Calculated properties

HSE06 hybrid DFT run on Ga4Te3S (P1), Fe substituting for Ga (site 4 of 4), 1 in 16 (remark: doubtful) finished: computed largest E_g near the Fermi energy = 0.824 eV, computed HOMO-LUMO gap = 0.824 eV